First-principles data

PBEsol run on NaLiRaSnSe4 (space group I-4), uniaxial ε_[001] = +3.6%, ε_⊥ = 0 finished: calculated lowest direct band-gap energy E_dir = 1.920 eV
LDA run on Rb2SrCdAs2 (space group P-4m2) finished: lowest zone-center optical phonon frequency (negative if imaginary) = 56.90 1/cm
r2SCAN+D3(BJ)-ATM run on ScInSe2O6F2 (space group Pm) finished: one-third of the trace of the high-frequency dielectric tensor = 3.157, long-wavelength index of refraction (isotropic average) = 1.777
rVV10 run on ordered InSe0.25S0.75 (space group Pm) finished: formation energy per atom = -0.6 eV per atom
HSE06 run on Cs2Sb2OTe3 (space group P1) finished: calculated lowest direct band-gap energy E_dir = 2.014 eV
r2SCAN run on Al5As3Bi2 (space group R3m) (remark: without LO-TO splitting) finished: highest-frequency Γ mode without LO–TO splitting = 371 1/cm
r2SCAN run on Ca2InGaAs2 (space group P4mm), at 3 GPa (remark: without LO-TO splitting) finished: highest-frequency Γ mode without LO–TO splitting = 265 1/cm
PBEsol run on LuTi2Al4 (space group I4/mmm) finished: formation energy per atom = -0.4 eV per atom
PBEsol run on Ta2Nb7 (space group C2/m), ε_biax = -1% in the (100) plane finished: electronic density of states near the Fermi level (within about 0.2 eV) = 1.448 states/eV per atom, strain energy = 1.818 meV per atom, ⟨σ_∥⟩ (tension positive) = -1.657 GPa
vdW-DF3-opt1 run on Ta3Tl (space group P4/mmm), at 4.5 GPa finished: lowest zone-center optical phonon frequency (negative if imaginary) = 111.0 1/cm
r2SCAN+SOC run on Mg2B (space group P-3m1) finished: mean atomic volume = 16 Å³ per atom
r2SCAN run on Fe3NiB2 (space group Fmm2) finished: length of lattice vector a = 4.198 angstrom, unit cell dimension b = 7.153 angstrom, unit-cell parameter c = 7.189 angstrom, crystallographic density D_x = 7.625 g/cm^3, average nearest-neighbour interatomic distance = 2.141 angstrom